Simulation summary

PBEsol gives a neutral technetium antisite on the thallium site in TcTl₂Cl₆ in Fm3̄m, no. 225 (36-atom cell) (remark: doubtful: the average over energy may be far from the value at the Fermi level itself, and can even change the other way) a DOS within ~0.4 eV of EF of 0.883 states/eV per atom.

PBEsol+DMFT gives a neutral tin antisite on the selenium site (next to 2 Mn, 1 Sn and 1 Zn) in SnZnMnSe₄ in Imma, no. 74 (28-atom cell) a largest long-lived d-shell local moment in the paramagnetic state of 4.441 Bohr magnetons and a largest instantaneous d-shell magnetic moment of 4.488 Bohr magnetons.

PBEsol predicts that Co₂NbMg(110) in Fm3̄m, no. 225 (4.2 Å film) has a net magnetization of 0.0 μB per atom.

EV93 predicts that a two-dimensional structure of SnVSe₄ in C2/m, no. 12 (2 layers) has a workfunction of 5.2 eV.

PET-OMat-S (machine-learned potential) predicts that a neutral Ca-on-Y antisite in SrCa2YSe4 in P2/m (32-atom cell, from the pure elements) has a ΔEf of -0.6 eV.

HSE06 gives the (10-10) surface of Ti3Cu4Ge2 in P-62m (10.6 Å film) a calculated energy band gap of 0.0 eV.

SCAN+rVV10 predicts that RuTiPb₂O₆ in Pm, no. 6 (remark: doubtful: the gap is so narrow that the bands may be inverted) has a conduction-band effective mass of 1.99 m_e.

PBEsol gives the (010) surface of MgCu2In2S5 in Cm (5.9 Å film) a surface formation energy of 0.6 J/m^2.

r²SCAN predicts that selenium replacing nitrogen in InZr₂N in P6₃/mmc, no. 194 (1 in 8) has a unit-cell edge length a of 3.350 Å, a lattice parameter c of 14.93 Å, a mean dopant-site bond length (CN = 6) of 2.518 Å and a change in average atomic volume of 3.770 %.

LDA predicts that the (11-20) surface of SnGe3S2Se2 in R3m (5.9 Å film) has an electron affinity χ of 4.2 eV.

r²SCAN predicts that a neutral arsenic interstitial in Zn₂KCsAs₂ in P3̄m1, no. 164 (24-atom cell) has a calculated max. energy gap near EF of 0.876 eV and a calculated electronic gap between occupied and empty levels of 0.000 eV.

r²SCAN gives titanium replacing indium in AlInMgTe₄ in I4̄, no. 82 (1 in 5) a net spin magnetization integrated over the cell of 1.012 Bohr magnetons and a largest atomic spin magnetic moment of 0.931 Bohr magnetons.

r²SCAN gives boron replacing carbon (next to 1 Al and 3 W) in AlWC₂ in P3m1, no. 156 (1 in 18) a DOS within ~0.4 eV of EF of 0.335 states/eV per atom.

MACE-MPA-0 (machine-learned potential) gives Rh₅SiGe₂ in Pmc2₁, no. 26 a mean atomic volume of 14 Å3/atom.

r²SCAN gives a neutral Ti vacancy (site 1 of 2) in Hf3ZrTi2N6 in P1 (36-atom cell, from the pure elements) a ΔEf of 2.3 eV.

HISS predicts that In₄ScN₅(010) in Cm, no. 8 (5.3 Å film) has a calculated energy band gap of 1.9 eV.